formula  space group  case  functional  remark  result
Ge3 Hf2 Ti2  C2/m, #12  -  SOGGA  -  atomic volume 17.2 Å3/atom
Hg2 Mg1 Te4 Zn1  P-4m2, #115  uniaxial strain ∥ [001]: -1%  CHGNet 0.3.0 (machine-learned potential)  -  ΔE vs. the undeformed cell 0.054 meV per atom; axial stress under uniaxial loading (tensile positive) -0.056 GPa
Al3 Co1 Hf3 Ni1 Pd1  P-6, #174  -  PET-OMat-S (machine-learned potential)  -  heat of formation -0.67 eV per atom
Pb1 Se3 Sn1 Zn1  I4mm, #107  under 2 GPa  DFT (PBEsol)  doubtful: the average over energy may be far from the value at the Fermi level itself, and can even change the other way  density of states within about 0.2 eV of the Fermi energy 0.144 states/eV per atom
Hg1 Pb1 Te2  C2/m, #12  (010) biaxial strain, ε = -2.4%  OFR2  -  theoretical VBM–CBM gap 0.00 eV
Mo1 Re1 Se4  Cmmm, #65  -  r2SCAN+rVV10  -  density of states within about 0.2 eV of the Fermi energy 0.616 states/eV per atom
Fe1 Ir2 Nb1  P4/mmm, #123  -  DFT (PBEsol)  without LO-TO splitting  maximum zone-center phonon frequency (no LO-TO splitting) 212 cm⁻¹
B6As5Sb  Pm  -3% biaxial strain in the (100) plane, other dimensions held  sX-LDA  -  theoretical VBM–CBM gap 0.89 eV
Hf1 O4 Pt1  C2/m, #12  -  r2SCAN+rVV10  doubtful: it includes the strain energy of another functional's geometry  heat of formation -2.08 eV per atom
mercury(I) fluoride (HgF)  I4/mmm, #139  under 0.5 GPa  rev-vdW-DF2  -  theoretical smallest direct gap 2.432 eV
F6 Ga1 H6 In1 N2  Cm, #8  -  DFT (PBEsol)  -  conduction-band effective mass 0.55 m₀
Al4 As3 In1 N2  R3m, #160  -  PET-OMat-S (machine-learned potential)  -  compression modulus 80 GPa
Au4 Co1 Zr5  P4/mmm, #123  -  DFT (PBEsol)  doubtful  magnetic moment 0.08 μ_B/atom
Li3 Nb2 S11  C2/c, #15  -  DFT (PBEsol)  -  crystallographic density Dx 2.597 g/cm³; average nearest-neighbor distance 2.209 Å; a-axis length 33.09 Å; b lattice parameter 7.676 Å; c 12.03 Å; β (conventional cell) 110.6 °
Cs1 H1 Pb1  P21/m, #11  -  r2SCAN meta-GGA  -  atomic volume 36.0 Å3/atom
Bi1 Rh1 Se1  P213, #198  -  HSE06+BSE  -  median optical transition energy E_med 2.229 eV
Nb1 Te1 Ti1  P4/nmm, #129  -  HSE06+D3(BJ)  -  theoretical VBM–CBM gap 0.00 eV
Ag1 O8 P2 Rh1  C2/m, #12  (001) biaxial strain, ε = +3%  DFT (PBEsol)  doubtful  atomic volume 12.4 Å3/atom
Cd2 Hg4 S3 Se3  P3m1, #156  (0001) biaxial strain, ε = +3.6%  r2SCAN meta-GGA  -  atomic volume 28.7 Å3/atom
Bi1 In2 La1 Se4  P2/m, #10  -  LAK  -  heat of formation -1.00 eV per atom
C1 Li4 S1 Sr1  P-6m2, #187  -  r2SCAN meta-GGA  doubtful  c 6.944 Å
SbGa5N5As  P3m1  -  r2SCAN meta-GGA  -  density of states within about 0.4 eV of the Fermi energy 0.072 states/eV per atom
NiAgB2Br8  P-3m1  -  DFT (PBEsol)  doubtful: the average over energy may be far from the value at the Fermi level itself, and can even change the other way  density of states within about 0.4 eV of the Fermi energy 0.257 states/eV per atom
C30H20  P-1  at 2 GPa  HISS  doubtful  harmonic mean of the directional hole effective masses 5.045 m₀